First-principles data

compound	case	method	force on the SiCl group directed back towards the surface at 140.08 fs [eV/Å]	force on the SiCl group directed back towards the surface at 181.07 fs [eV/Å]
H-terminated Si(111) (initially one H per surface Si) with 7.8 H atoms per nm² replaced by Cl	recoil ejection of SiCl from the surface, kick along the outward normal to the group SiCl as a whole, which has 3 Si-Si bonds to the surface and whose Si lies 2.06 Å below the highest atom, 1.15 nm² cell at 0 K, one trajectory after a recoil of 8.435 eV	r²SCAN molecular dynamics	0.35	0.17